Calculated properties

CoWP2(11-20) in No. 194, 8.2 Å film
functional: DFT (r2SCAN)
average nearest-neighbor distance: 2.237 Å
z_max − z_min of the slab's atomic positions: 6.953 Å
shortest interatomic distance: 2.107 Å

CdHgZn2Te3Se in No. 6
functional: DFT (r2SCAN)
CBM effective mass: 0.08 m₀

Ag2Zn8Ga in C2/m, (001) surface, 6.3 Å film
functional: DFT (r2SCAN)
remark: doubtful: the k-mesh, or the interpolation on it, may be too coarse
work function φ: 4.38 eV

Sc4IrPd3 in No. 123
functional: HISS
mean density of states in a window of roughly ±0.4 eV centred on EF: 0.412 states/eV per atom